DFT results

## gaseous Sn(dmae)2⁻, doublet, rearranged, anion of: bis(2-dimethylaminoethoxo)tin
ωB97X-D3(BJ) results
remark: the ion is at best metastable
Sn Hirshfeld charge: -0.07 e
net Hirshfeld spin population at the Sn site: 0.87

## gaseous SnF4(C2H4)⁻, doublet, in loosely held pieces, anion of: (ethylene)tetrafluorotin
ωB97X-D3(BJ) results
Sn Hirshfeld charge: 0.52 e
lowest Hirshfeld partial charge on any F atom: -0.38 e
most positive Hirshfeld charge on a single F atom: -0.35 e
net Hirshfeld spin population at the Sn site: 0.57
lowest Hirshfeld spin population on a single F atom: 0.02
highest Hirshfeld atomic spin density on any F atom: 0.14